Relaxed structures from a DFT study of SiH4 adsorbed on Si-terminated NiSi2(111) precovered with 9.5 Cl per nm²

They can include metastable forms and reference structures, such as a clean host or a free molecule. Learned potentials proposed many of the starting structures, and made any amorphous part.

A slab (Cl11H4Ni36Si73), relaxed in rev-vdW-DF2 with the first 54 atoms held:
124
Lattice="11.5344 0 0 -5.7672 9.9891 0 0 0 30" pbc="T T F"
Si 0 2.22 6
Si 3.845 2.22 6
Si 7.69 2.22 6
Si -1.922 5.55 6
Si 1.922 5.55 6
Si 5.767 5.55 6
Si -3.845 8.879 6
Si 0 8.879 6
Si 3.845 8.879 6
Ni 1.922 1.11 6.785
Ni 5.767 1.11 6.785
Ni 9.612 1.11 6.785
Ni 0 4.44 6.785
Ni 3.845 4.44 6.785
Ni 7.69 4.44 6.785
Ni -1.922 7.769 6.785
Ni 1.922 7.769 6.785
Ni 5.767 7.769 6.785
Si 0 0 7.57
Si 3.845 0 7.57
Si 7.69 0 7.57
Si -1.922 3.33 7.57
Si 1.922 3.33 7.57
Si 5.767 3.33 7.57
Si -3.845 6.659 7.57
Si 0 6.659 7.57
Si 3.845 6.659 7.57
Si 1.922 1.11 9.139
Si 5.767 1.11 9.139
Si 9.612 1.11 9.139
Si 0 4.44 9.139
Si 3.845 4.44 9.139
Si 7.69 4.44 9.139
Si -1.922 7.769 9.139
Si 1.922 7.769 9.139
Si 5.767 7.769 9.139
Ni 0 0 9.924
Ni 3.845 0 9.924
Ni 7.69 0 9.924
Ni -1.922 3.33 9.924
Ni 1.922 3.33 9.924
Ni 5.767 3.33 9.924
Ni -3.845 6.659 9.924
Ni 0 6.659 9.924
Ni 3.845 6.659 9.924
Si 0 2.22 10.709
Si 3.845 2.22 10.709
Si 7.69 2.22 10.709
Si -1.922 5.55 10.709
Si 1.922 5.55 10.709
Si 5.767 5.55 10.709
Si -3.845 8.879 10.709
Si 0 8.879 10.709
Si 3.845 8.879 10.709
Si 0.025 0.002 12.292
Si -1.911 3.312 12.29
Si 1.945 3.332 12.27
Si 5.78 3.305 12.278
Si -3.822 6.634 12.31
Si 0.03 6.644 12.308
Si 3.892 6.645 12.287
Si -1.893 9.987 12.289
Si 1.951 9.986 12.294
Ni 0.024 2.223 13.03
Ni 3.845 2.212 13.02
Ni 7.695 2.208 13.035
Ni 1.98 5.55 13.004
Ni 0.036 8.89 13.045
Ni 3.881 8.88 13.04
Ni -1.903 5.509 13.073
Ni 5.796 5.5 13.066
Ni -3.823 8.886 13.058
Si 9.627 1.126 13.824
Si 5.787 7.729 13.776
Si -1.883 7.758 13.756
Si 1.957 7.763 13.837
Si 1.94 1.117 13.891
Si 5.764 1.13 13.904
Si 0.069 4.434 13.862
Si 3.878 4.405 13.94
Si 7.714 4.395 13.934
Si 0.085 2.212 15.441
Si 3.796 2.199 15.408
Si 2.041 5.568 15.381
Si 7.689 2.191 15.479
Si 5.808 5.415 15.528
Si -1.778 5.496 15.535
Si -3.794 8.813 15.496
Si 3.891 8.849 15.488
Si 0.086 8.891 15.504
Ni -1.823 7.729 15.976
Ni 5.805 7.668 15.997
Ni 9.648 1.104 16.056
Ni 0.198 4.446 16.133
Ni 1.995 7.754 16.104
Ni 1.932 0.976 16.172
Ni 5.741 1.133 16.179
Ni 7.866 4.411 16.21
Ni 3.854 4.361 16.282
Si -3.745 6.687 16.86
Si -1.835 9.867 16.937
Si 5.715 9.857 16.893
Si 7.72 0.005 17.001
Si -1.662 3.273 16.972
Si 3.908 6.627 16.995
Si 0.089 6.667 16.956
Si 5.203 2.94 17.609
Si 1.952 4.005 17.598
Cl 1.814 1.955 18.233
Cl 7.04 3.886 18.268
Cl -3.761 6.881 18.92
Cl -1.479 3.24 19.045
Cl 4.262 6.749 19.03
Cl -0.283 6.861 18.978
Cl -1.932 9.617 18.984
Cl 5.573 9.725 18.957
Cl 7.712 0.065 19.076
Cl 4.655 2.665 19.611
Cl 1.892 4.691 19.552
H 6.149 5.42 21.316
H 7.716 3.558 21.396
Si 6.791 4.406 22.2
H 5.741 3.55 22.82
H 7.562 5.1 23.27

A slab (Cl11H4Ni36Si73), relaxed in rev-vdW-DF2 with the first 54 atoms held:
124
Lattice="11.5344 0 0 -5.7672 9.9891 0 0 0 30" pbc="T T F"
Si 0 2.22 6
Si 3.845 2.22 6
Si 7.69 2.22 6
Si -1.922 5.55 6
Si 1.922 5.55 6
Si 5.767 5.55 6
Si -3.845 8.879 6
Si 0 8.879 6
Si 3.845 8.879 6
Ni 1.922 1.11 6.785
Ni 5.767 1.11 6.785
Ni 9.612 1.11 6.785
Ni 0 4.44 6.785
Ni 3.845 4.44 6.785
Ni 7.69 4.44 6.785
Ni -1.922 7.769 6.785
Ni 1.922 7.769 6.785
Ni 5.767 7.769 6.785
Si 0 0 7.57
Si 3.845 0 7.57
Si 7.69 0 7.57
Si -1.922 3.33 7.57
Si 1.922 3.33 7.57
Si 5.767 3.33 7.57
Si -3.845 6.659 7.57
Si 0 6.659 7.57
Si 3.845 6.659 7.57
Si 1.922 1.11 9.139
Si 5.767 1.11 9.139
Si 9.612 1.11 9.139
Si 0 4.44 9.139
Si 3.845 4.44 9.139
Si 7.69 4.44 9.139
Si -1.922 7.769 9.139
Si 1.922 7.769 9.139
Si 5.767 7.769 9.139
Ni 0 0 9.924
Ni 3.845 0 9.924
Ni 7.69 0 9.924
Ni -1.922 3.33 9.924
Ni 1.922 3.33 9.924
Ni 5.767 3.33 9.924
Ni -3.845 6.659 9.924
Ni 0 6.659 9.924
Ni 3.845 6.659 9.924
Si 0 2.22 10.709
Si 3.845 2.22 10.709
Si 7.69 2.22 10.709
Si -1.922 5.55 10.709
Si 1.922 5.55 10.709
Si 5.767 5.55 10.709
Si -3.845 8.879 10.709
Si 0 8.879 10.709
Si 3.845 8.879 10.709
Si 0.026 0.002 12.292
Si -1.91 3.312 12.29
Si 1.946 3.332 12.27
Si 5.781 3.305 12.278
Si -3.821 6.633 12.31
Si 0.03 6.643 12.308
Si 3.893 6.644 12.287
Si -1.893 9.987 12.289
Si 1.951 9.986 12.294
Ni 0.025 2.222 13.029
Ni 3.846 2.212 13.02
Ni 7.696 2.208 13.036
Ni 1.982 5.549 13.004
Ni 0.036 8.89 13.046
Ni 3.882 8.879 13.04
Ni -1.902 5.508 13.074
Ni 5.797 5.499 13.066
Ni -3.822 8.885 13.057
Si 9.627 1.126 13.822
Si 5.787 7.728 13.775
Si -1.883 7.758 13.756
Si 1.957 7.762 13.837
Si 1.942 1.116 13.889
Si 5.766 1.129 13.905
Si 0.069 4.433 13.861
Si 3.88 4.404 13.941
Si 7.714 4.395 13.937
Si 0.087 2.211 15.44
Si 3.798 2.198 15.408
Si 2.043 5.566 15.381
Si 7.691 2.191 15.48
Si 5.81 5.413 15.53
Si -1.778 5.495 15.536
Si -3.793 8.811 15.495
Si 3.891 8.847 15.487
Si 0.087 8.89 15.504
Ni -1.823 7.727 15.976
Ni 5.805 7.666 15.996
Ni 9.649 1.102 16.053
Ni 0.199 4.444 16.132
Ni 1.995 7.752 16.103
Ni 1.934 0.975 16.17
Ni 5.743 1.133 16.18
Ni 7.867 4.411 16.214
Ni 3.856 4.359 16.283
Si -3.746 6.687 16.864
Si -1.833 9.867 16.935
Si 5.717 9.857 16.887
Si 7.722 0.002 16.999
Si -1.662 3.271 16.969
Si 3.909 6.625 16.997
Si 0.089 6.665 16.956
Si 5.205 2.939 17.614
Si 1.952 4.002 17.596
Cl 1.817 1.951 18.23
Cl 7.043 3.885 18.275
Cl -3.766 6.886 18.923
Cl -1.472 3.23 19.041
Cl 4.258 6.75 19.033
Cl -0.285 6.857 18.977
Cl -1.929 9.617 18.981
Cl 5.574 9.721 18.951
Cl 7.719 0.055 19.074
Cl 4.655 2.668 19.614
Cl 1.889 4.687 19.55
H 2.37 1.081 21.388
H 0.237 2.246 21.479
Si 1.1 1.235 22.152
H -5.378 9.915 22.198
H 1.405 1.684 23.539

A slab (Cl11H4Ni36Si73), relaxed in rev-vdW-DF2 with the first 54 atoms held:
124
Lattice="11.5344 0 0 -5.7672 9.9891 0 0 0 30" pbc="T T F"
Si 0 2.22 6
Si 3.845 2.22 6
Si 7.69 2.22 6
Si -1.922 5.55 6
Si 1.922 5.55 6
Si 5.767 5.55 6
Si -3.845 8.879 6
Si 0 8.879 6
Si 3.845 8.879 6
Ni 1.922 1.11 6.785
Ni 5.767 1.11 6.785
Ni 9.612 1.11 6.785
Ni 0 4.44 6.785
Ni 3.845 4.44 6.785
Ni 7.69 4.44 6.785
Ni -1.922 7.769 6.785
Ni 1.922 7.769 6.785
Ni 5.767 7.769 6.785
Si 0 0 7.57
Si 3.845 0 7.57
Si 7.69 0 7.57
Si -1.922 3.33 7.57
Si 1.922 3.33 7.57
Si 5.767 3.33 7.57
Si -3.845 6.659 7.57
Si 0 6.659 7.57
Si 3.845 6.659 7.57
Si 1.922 1.11 9.139
Si 5.767 1.11 9.139
Si 9.612 1.11 9.139
Si 0 4.44 9.139
Si 3.845 4.44 9.139
Si 7.69 4.44 9.139
Si -1.922 7.769 9.139
Si 1.922 7.769 9.139
Si 5.767 7.769 9.139
Ni 0 0 9.924
Ni 3.845 0 9.924
Ni 7.69 0 9.924
Ni -1.922 3.33 9.924
Ni 1.922 3.33 9.924
Ni 5.767 3.33 9.924
Ni -3.845 6.659 9.924
Ni 0 6.659 9.924
Ni 3.845 6.659 9.924
Si 0 2.22 10.709
Si 3.845 2.22 10.709
Si 7.69 2.22 10.709
Si -1.922 5.55 10.709
Si 1.922 5.55 10.709
Si 5.767 5.55 10.709
Si -3.845 8.879 10.709
Si 0 8.879 10.709
Si 3.845 8.879 10.709
Si 0.026 0.003 12.292
Si -1.911 3.313 12.29
Si 1.946 3.332 12.27
Si 5.781 3.305 12.278
Si -3.822 6.634 12.31
Si 0.03 6.643 12.309
Si 3.892 6.644 12.287
Si -1.893 9.987 12.289
Si 1.951 9.987 12.294
Ni 0.024 2.224 13.029
Ni 3.845 2.212 13.02
Ni 7.696 2.208 13.036
Ni 1.981 5.549 13.004
Ni 0.036 8.89 13.046
Ni 3.882 8.88 13.04
Ni -1.903 5.508 13.074
Ni 5.797 5.5 13.066
Ni -3.823 8.886 13.058
Si 9.627 1.127 13.824
Si 5.787 7.729 13.777
Si -1.884 7.758 13.754
Si 1.958 7.763 13.835
Si 1.94 1.118 13.889
Si 5.765 1.13 13.903
Si 0.069 4.434 13.862
Si 3.88 4.405 13.942
Si 7.714 4.395 13.937
Si 0.085 2.213 15.44
Si 3.796 2.2 15.408
Si 2.043 5.567 15.381
Si 7.69 2.191 15.48
Si 5.809 5.414 15.531
Si -1.78 5.495 15.537
Si -3.795 8.812 15.496
Si 3.893 8.849 15.487
Si 0.087 8.89 15.503
Ni -1.824 7.728 15.974
Ni 5.805 7.667 15.998
Ni 9.649 1.104 16.056
Ni 0.197 4.447 16.133
Ni 1.997 7.753 16.1
Ni 1.93 0.978 16.169
Ni 5.742 1.133 16.178
Ni 7.866 4.41 16.215
Ni 3.855 4.36 16.284
Si -3.746 6.687 16.865
Si -1.837 9.87 16.926
Si 5.716 9.857 16.893
Si 7.722 0.003 16.997
Si -1.662 3.273 16.973
Si 3.909 6.626 16.996
Si 0.09 6.667 16.952
Si 5.203 2.937 17.616
Si 1.951 4.005 17.597
Cl 1.813 1.956 18.231
Cl 7.04 3.882 18.276
Cl -3.757 6.878 18.925
Cl -1.474 3.239 19.046
Cl 4.258 6.751 19.033
Cl -0.275 6.875 18.973
Cl -1.949 9.616 18.972
Cl 5.576 9.725 18.957
Cl 7.71 0.053 19.071
Cl 4.655 2.66 19.616
Cl 1.887 4.692 19.551
H -1.265 8.001 21.842
H 0.42 9.758 21.836
H 3.844 0.328 22.18
Si -0.862 9.305 22.444
H -0.689 9.138 23.914

A slab (Cl11H4Ni36Si73), relaxed in rev-vdW-DF2 with the first 54 atoms held:
124
Lattice="11.5344 0 0 -5.7672 9.9891 0 0 0 30" pbc="T T F"
Si 0 2.22 6
Si 3.845 2.22 6
Si 7.69 2.22 6
Si -1.922 5.55 6
Si 1.922 5.55 6
Si 5.767 5.55 6
Si -3.845 8.879 6
Si 0 8.879 6
Si 3.845 8.879 6
Ni 1.922 1.11 6.785
Ni 5.767 1.11 6.785
Ni 9.612 1.11 6.785
Ni 0 4.44 6.785
Ni 3.845 4.44 6.785
Ni 7.69 4.44 6.785
Ni -1.922 7.769 6.785
Ni 1.922 7.769 6.785
Ni 5.767 7.769 6.785
Si 0 0 7.57
Si 3.845 0 7.57
Si 7.69 0 7.57
Si -1.922 3.33 7.57
Si 1.922 3.33 7.57
Si 5.767 3.33 7.57
Si -3.845 6.659 7.57
Si 0 6.659 7.57
Si 3.845 6.659 7.57
Si 1.922 1.11 9.139
Si 5.767 1.11 9.139
Si 9.612 1.11 9.139
Si 0 4.44 9.139
Si 3.845 4.44 9.139
Si 7.69 4.44 9.139
Si -1.922 7.769 9.139
Si 1.922 7.769 9.139
Si 5.767 7.769 9.139
Ni 0 0 9.924
Ni 3.845 0 9.924
Ni 7.69 0 9.924
Ni -1.922 3.33 9.924
Ni 1.922 3.33 9.924
Ni 5.767 3.33 9.924
Ni -3.845 6.659 9.924
Ni 0 6.659 9.924
Ni 3.845 6.659 9.924
Si 0 2.22 10.709
Si 3.845 2.22 10.709
Si 7.69 2.22 10.709
Si -1.922 5.55 10.709
Si 1.922 5.55 10.709
Si 5.767 5.55 10.709
Si -3.845 8.879 10.709
Si 0 8.879 10.709
Si 3.845 8.879 10.709
Si 0.025 0.003 12.292
Si -1.911 3.313 12.29
Si 1.945 3.332 12.27
Si 5.779 3.305 12.278
Si -3.822 6.634 12.31
Si 0.029 6.644 12.308
Si 3.891 6.645 12.287
Si -1.894 9.987 12.289
Si 1.95 9.987 12.294
Ni 0.024 2.223 13.029
Ni 3.844 2.212 13.02
Ni 7.694 2.209 13.036
Ni 1.98 5.549 13.004
Ni 0.035 8.891 13.046
Ni 3.881 8.88 13.04
Ni -1.904 5.509 13.074
Ni 5.795 5.5 13.066
Ni -3.824 8.886 13.058
Si 9.626 1.127 13.822
Si 5.786 7.729 13.774
Si -1.884 7.759 13.756
Si 1.956 7.763 13.836
Si 1.939 1.117 13.891
Si 5.763 1.13 13.904
Si 0.067 4.434 13.861
Si 3.878 4.404 13.939
Si 7.713 4.396 13.936
Si 0.084 2.213 15.441
Si 3.794 2.198 15.408
Si 2.039 5.567 15.379
Si 7.687 2.193 15.48
Si 5.807 5.415 15.529
Si -1.781 5.497 15.536
Si -3.796 8.814 15.496
Si 3.89 8.85 15.486
Si 0.084 8.892 15.504
Ni -1.825 7.73 15.976
Ni 5.803 7.669 15.995
Ni 9.646 1.105 16.053
Ni 0.195 4.446 16.131
Ni 1.994 7.754 16.102
Ni 1.93 0.977 16.174
Ni 5.739 1.135 16.18
Ni 7.865 4.412 16.214
Ni 3.853 4.36 16.28
Si -3.747 6.688 16.863
Si -1.837 9.869 16.938
Si 5.713 9.858 16.892
Si 7.719 0.005 16.995
Si -1.664 3.273 16.971
Si 3.907 6.625 16.988
Si 0.087 6.667 16.954
Si 5.201 2.941 17.615
Si 1.95 4.005 17.595
Cl 1.812 1.956 18.235
Cl 7.039 3.887 18.274
Cl -3.764 6.888 18.921
Cl -1.475 3.235 19.044
Cl 4.277 6.738 19.022
Cl -0.287 6.863 18.974
Cl -1.929 9.622 18.986
Cl 5.562 9.726 18.955
Cl 7.71 0.059 19.069
Cl 1.89 4.7 19.546
Cl 4.652 2.676 19.616
H 1.58 7.717 21.491
H 3.758 8.772 21.756
H 3.491 6.398 22.219
Si 2.834 7.734 22.295
H 2.513 8.046 23.715
